SevenNet-0 (machine-learned potential) run on Bi2S3 (space group R-3c, no. 167) finished: lowest zone-centre optic mode frequency (negative when imaginary) = 19.88 cm^-1